Simulation summary

| Compound | Symmetry | System | Functional | Remark | Result |
|---|---|---|---|---|---|
| rhombohedral barium sulfite | R3m | - | DFT-r2SCAN | - | B0 42 GPa |
| Ba3La2Ge2Te4 | R3m | - | r2SCAN+rVV10 | - | energy width of the hyperbolic regime 0.19 eV; C* (CIE L*C*h) 8; lightness index L* 55; color coordinate a* 3; color coordinate b* -7; minimum plasma energy over polarizations 0.45 eV |
| rhombohedral GaCrF₆ | R-3 | temperature: 300 | DFT-HSE06 | without scattering by spins | HSE06 BTE lattice thermal conductivity κL in the best-conducting direction at room temperature 11.12 W/m-K; κL,avg (300 K, isotopically pure, BTE, HSE06) 8.74 W/m-K; aa component of the lattice thermal conductivity tensor at room temperature (phonon Boltzmann equation, DFT-HSE06) 7.52 W/m-K; bb component of the lattice thermal conductivity tensor at room temperature (BTE with HSE06 force constants) 7.52 W/m-K; HSE06 κph(300 K) along the crystallographic c axis from the Peierls–Boltzmann equation 11.12 W/m-K |
| tetragonal Ba₄InSb₃O₁₂ | P4/mmm | - | perturbation theory for the dielectric response (r2SCAN) | - | high-frequency dielectric constant ε∞ used in the polaron model 5.52 |
| trigonal Bi₃Rh₃O₁₁ | P-3m1 | - | DFT-r2SCAN | - | net magnetization 0.00 μB/atom |
| orthorhombic CaGe | Pnma | spin-orbit: if heavy | linear response in r2SCAN | - | electron-phonon coupling constant λ 0.28 |
| cubic KBaSb | F-43m | temperature: 900, bands: hse06, carriers: holes, doping: 19 | strained cells' stresses (r2SCAN) | - | P-wave modulus M as provided to AMSET 34 GPa |
| tetragonal BaPtH₃ | I4/mmm | - | r2SCAN+rVV10 | - | B0 53 GPa |